Calculated properties

compound & symmetry & theory & cell volume per atom [Å³/atom] \\
\hline
Ni2F5 & C2/m & r2SCAN+U & 11.4 \\